r2SCAN run on AsNO (Cc) finished: average volume per atom = 14.9 Å³/atom
r2SCAN run on GaInCdSe2Te2 (C2), +2.4% strain along [001], no Poisson relaxation finished: mean nearest-neighbour distance = 2.559 Å, minimum first-shell coordination distance d_min of In = 2.637 Å, maximum distance from In to its first-shell neighbors = 2.812 Å
r²SCAN+D3(BJ) run on AlMg2NaS4 (I-42m), -1.2% (100) biaxial strain finished: lowest optical phonon frequency at Γ (imaginary shown as negative) = 114.3 cm⁻¹, ⟨ε_∞⟩ = 3.779, long-wavelength index of refraction (isotropic average) = 1.944
r2SCAN run on RuLuNaH6 (F-43m), [110], [001] shear strain component = +6.75% (remark: without LO-TO splitting) finished: ω_max(Γ) = 1919 cm⁻¹
r2SCAN run on AgYSSe (Cmm2), uniaxial [010] strain of +1.5% finished: average volume per atom = 23.3 Å³/atom
r²SCAN50 run on AlLuMgO4 (Imma), uniaxial [010] strain of +2% finished: theoretical lowest direct band-gap energy E_dir = 8.311 eV
LC-ωPBE run on LaCu2BiO2Se2 (P4mm), +1.5% biaxial strain in the (100) plane finished: theoretical band-gap energy = 5.29 eV
PBEsol run on LaBiO2Se (I4mm), on the lattice of LaBiO2Te finished: lowest optical phonon frequency at Γ (imaginary shown as negative) = 37.56 cm⁻¹
DD-RSH-CAM run on Rb4ClBr3 (Pm-3m), +2.4% strain along [110], no Poisson relaxation finished: theoretical band-gap energy = 7.84 eV
HSEsol run on rhombohedral tungsten disulfide, external pressure of 1 GPa finished: theoretical lowest direct band-gap energy E_dir = 2.348 eV; vs experiment: WS2 (3R, R3m) at ambient pressure: smallest direct gap = 2.06 eV (77 K, A exciton transition energy, exciton binding not added)
LDA run on Zn3SnS4 (P4/mmm) finished: average volume per atom = 17.4 Å³/atom
PBEsol run on AlGaN2 (R3m) (remark: without LO-TO splitting) finished: ω_max(Γ) = 777 cm⁻¹
PBEsol run on AuCaSr3 (Pm-3m) finished: bulk modulus = 22 GPa
HSE06 run on YMg3 (Pm-3m) (remark: without LO-TO splitting) finished: ω_max(Γ) = 225 cm⁻¹
r2SCAN run on CdMgTeS (Cm) finished: mean bond length at the S site for 4-fold coordination = 2.521 Å, mean bond length at the Te site for 4-fold coordination = 2.799 Å
HSE06+D3(BJ) run on MoNb3S8 (R3m) finished: average volume per atom = 17.6 Å³/atom